Computed values

Formula; System; Theory; Remark; Result
Si2N2O on Si(001); Si dangling bond (backed by three Si, a centre of the Pb family) near the interface, 0.8 Å into the Si from interface 1, total charge 0, reaction: Si-H + H′2 → Si-H′ + HH′; HSE06; "one path at one site in one model; this method missed its lab check"; "energy of the initial state with respect to a lone neutral passivated site and a free H2 molecule 0.62 eV; transition state (TS) energy with the non-interacting neutral passivated defect and H2 gas molecule as the reference 3.02 eV; final-state energy relative to the isolated neutral passivated site and gas-phase H2 0.51 eV"
near-interfacial dangling bond on a C atom that replaces a top-layer Si and bonds to three other C atoms in SiO2-covered polar-face 4H-SiC (model 4); 0.9 Å into the 4H-SiC from interface 1, the Si face, (0001), of 4H-SiC against SiO2, total charge 0, reaction: C-H + H′2 → C-H′ + HH′; HISS; "one path at one site in one model; the same calculation in HSE06 missed its lab check"; "energy of the initial state with respect to a lone neutral passivated site and a free H2 molecule 0.18 eV; transition state (TS) energy with the non-interacting neutral passivated defect and H2 gas molecule as the reference 4.79 eV; final-state energy relative to the isolated neutral passivated site and gas-phase H2 0.18 eV"
threefold-coordinated Si atom (O_3≡Si•) near the interface of SiO2 on Si(001) (model 3); 3.6 Å into the amorphous SiO2 from interface 2, total charge 0, reaction: Si-H + H′2 → Si-H′ + HH′; r²SCAN+rVV10; "one path at one site in one model; the same calculation in HSE06 missed its lab check"; "energy of the initial state with respect to a lone neutral passivated site and a free H2 molecule 0.18 eV; transition state (TS) energy with the non-interacting neutral passivated defect and H2 gas molecule as the reference 2.53 eV; final-state energy relative to the isolated neutral passivated site and gas-phase H2 -0.09 eV"
twofold-coordinated N with a dangling bond (bonded to two Si) near Si3N4/GaN interfaces on polar GaN faces; 2.7 Å into the amorphous Si3N4 from interface 1, the Ga face, (0001), of GaN against Si3N4, total charge 0, reaction: N-H + H′2 → N-H′ + HH′; HISS; "one path at one site in one model; the bonds that change differ from those named; an end point may not be fully relaxed; the path dips below its start; not checked against measurements"; energy of the initial state with respect to a lone neutral passivated site and a free H2 molecule 1.93 eV
Si dangling bond back-bonded to two N and one O near the Si4O5N2/Si(001) interface; 1.9 Å into the amorphous Si4O5N2 from interface 1, total charge 0, reaction: Si-H + H′2 → Si-H′ + HH′; HISS; "one path at one site in one model; not checked against measurements"; "energy of the initial state with respect to a lone neutral passivated site and a free H2 molecule 0.01 eV; transition state (TS) energy with the non-interacting neutral passivated defect and H2 gas molecule as the reference 2.93 eV; final-state energy relative to the isolated neutral passivated site and gas-phase H2 -0.01 eV"
O dangling bond (backed by one Si) near the interface of SiO2 on Si0.75Ge0.25(001) strained to Si; 5.3 Å into the amorphous SiO2 from interface 1, total charge 0, reaction: O-H + H′2 → O-H′ + HH′; HSE06; "one path at one site in one model; the reactants have a lower arrangement; this method missed its lab check"; energy of the initial state with respect to a lone neutral passivated site and a free H2 molecule 0.17 eV
an N dangling bond (backed by three Ga) near the interface of Si3N4 on the polar faces of Al0.25Ga0.75N; 0.9 Å into the Al0.25Ga0.75N from interface 2, the N face, (000-1), of Al0.25Ga0.75N against Si3N4, total charge 0, reaction: N-H + H′2 → N-H′ + HH′; r²SCAN+rVV10; "one path at one site in one model; an end point may not be fully relaxed; not checked against measurements"; energy of the initial state with respect to a lone neutral passivated site and a free H2 molecule 0.72 eV
near-interface As dangling bond backed by Al, Ga and In (one each) in an Al2O3 on As-terminated In0.5Ga0.5As(001) stack; 1.0 Å into the In0.5Ga0.5As from interface 2, the lower As-terminated (001) face of In0.5Ga0.5As against Al2O3, total charge 0, reaction: As-H + H′2 → As-H′ + HH′; RPBE; "one path at one site in one model; an end point may not be fully relaxed; not checked against measurements"; "energy of the initial state with respect to a lone neutral passivated site and a free H2 molecule 0.63 eV; final-state energy relative to the isolated neutral passivated site and gas-phase H2 0.63 eV"